## Co2O6PbZr [P4/mmm, tetragonal], fixed BaCo2ZrO6 cell
DFT-PBEsol results
remark: doubtful
DOS near EF (about ±0.2 eV): 0.511 states/eV per atom
spin polarization near the Fermi level: -19.71 %
largest on-site spin moment: 0.116 Bohr magnetons

## HfNbO6Pb2 [P4/mmm, tetragonal]
vdW-DF2 results
DOS near EF (about ±0.2 eV): 0.452 states/eV per atom

## gray antimony (Sb), -1% uniaxial strain parallel to [11-20]
DFT-PBE results
remark: doubtful
DOS near EF (about ±0.2 eV): 0.066 states/eV per atom

## AlLi [P-6m2], on the lattice of AlZn
DFT-PBEsol results
DOS near EF (about ±0.2 eV): 0.268 states/eV per atom
⟨vF⟩: 9.304 10⁵ m/s

## NbS2Te2W [P3m1, trigonal]
optB86b-vdW results
DOS near EF (about ±0.2 eV): 0.646 states/eV per atom

## ordered Mn3In0.5Ga0.5C [P4/mmm, tetragonal]
TPSS results
DOS near EF (about ±0.2 eV): 0.701 states/eV per atom
spin polarization near the Fermi level: -42.69 %
largest on-site spin moment: 2.749 Bohr magnetons

## BiPd [P63/mmc, hexagonal], +1.6% uniaxial strain parallel to [1-100]
RPBE results
DOS near EF (about ±0.2 eV): 0.484 states/eV per atom
⟨vF⟩: 8.484 10⁵ m/s

## Fe4CoPtNi2 [P4/mmm]
DFT-PBE results
DOS near EF (about ±0.2 eV): 0.897 states/eV per atom
spin polarization near the Fermi level: -28.22 %
largest on-site spin moment: 2.635 Bohr magnetons

## TaSnTe4 [P2/m]
rev-vdW-DF2 results
DOS near EF (about ±0.2 eV): 0.468 states/eV per atom
shear modulus (VRH average): 15.20 GPa
VRH-averaged elastic modulus E: 38.92 GPa

## AlCoNi [F-43m, cubic], (001) biaxial strain, ε = -2.25%
DFT-PBE results
DOS near EF (about ±0.2 eV): 1.534 states/eV per atom
⟨vF⟩: 1.773 10⁵ m/s
spin polarization near the Fermi level: -67.00 %
largest on-site spin moment: 0.877 Bohr magnetons
strain energy per atom: 5.484 meV atom⁻¹
mean in-plane stress σ∥ (positive = tensile): -2.547 GPa

## face-centered cubic Pd
DFT-PBE results
DOS near EF (about ±0.2 eV): 2.241 states/eV per atom
⟨vF⟩: 2.799 10⁵ m/s
shear modulus (VRH average): 43.12 GPa
VRH-averaged elastic modulus E: 119.3 GPa
stiffness matrix element C11: 202.6 GPa
stiffness matrix element C12: 154.3 GPa
experiment: shear modulus = 46.1 GPa (fcc), Young's modulus = 117 GPa (cold worked), C11 = 227.1 GPa (cubic, single crystal), C12 = 176 GPa (fcc, 298 K)

## rhombohedral Cr2Se3, +2.4% biaxial strain in (0001), no Poisson relaxation
WC results
remark: doubtful
DOS near EF (about ±0.2 eV): 0.183 states/eV per atom
spin polarization near the Fermi level: 96.14 %

## VNbO4 [P-4m2], at 6 GPa
DFT-PBEsol results
DOS near EF (about ±0.2 eV): 0.348 states/eV per atom
spin polarization near the Fermi level: 83.86 %
largest on-site spin moment: 1.659 Bohr magnetons

## simple cubic Bi
DFT (LDA) results
DOS near EF (about ±0.2 eV): 0.523 states/eV per atom
⟨vF⟩: 17.42 10⁵ m/s

## Re2Pb [I4/mmm]
DFT-PBE results
DOS near EF (about ±0.2 eV): 0.690 states/eV per atom
⟨vF⟩: 4.540 10⁵ m/s

## NbP [Fm-3m]
DFT (LDA) results
remark: doubtful
DOS near EF (about ±0.2 eV): 0.706 states/eV per atom
⟨vF⟩: 6.890 10⁵ m/s

## AlMo3Nb3Pt [Pmm2, orthorhombic], -2% uniaxial strain parallel to [100]
PW91 results
DOS near EF (about ±0.2 eV): 1.121 states/eV per atom

## rock-salt NZr, (001) biaxial strain, ε = -1%
DFT-PBEsol results
DOS near EF (about ±0.2 eV): 0.323 states/eV per atom
⟨vF⟩: 10.38 10⁵ m/s
strain energy per atom: 5.060 meV atom⁻¹
mean in-plane stress σ∥ (positive = tensile): -6.946 GPa

## SnSi7 [P3m1], on the lattice of GeSi7
DFT-r2SCAN results
DOS near EF (about ±0.2 eV): 0.078 states/eV per atom

## PtS4Ta [P2/m, monoclinic]
DFT-PBE results
DOS near EF (about ±0.2 eV): 0.558 states/eV per atom

## ordered Ta0.5Nb0.5C [P-6m2, hexagonal]
DFT-PBE results
DOS near EF (about ±0.2 eV): 0.450 states/eV per atom
⟨vF⟩: 5.915 10⁵ m/s

## L12 Pt3Sn [Pm-3m]
DFT (LDA) results
DOS near EF (about ±0.2 eV): 0.289 states/eV per atom
⟨vF⟩: 3.238 10⁵ m/s

## Se4SnZr, two-dimensional structure, in-plane εxx = εyy = +1.6%
DFT-PBEsol results
DOS near EF (about ±0.2 eV): 0.208 states/eV per atom
strain energy per atom: 4.309 meV atom⁻¹
mean in-plane stress (σxx + σyy)/2 (negative in compression): 1.049 N/m

## MnFePt [P3m1]
DFT-r2SCAN results
remark: not the ground state
DOS near EF (about ±0.2 eV): 0.581 states/eV per atom
⟨vF⟩: 4.667 10⁵ m/s
spin polarization near the Fermi level: -42.14 %
largest on-site spin moment: 3.492 Bohr magnetons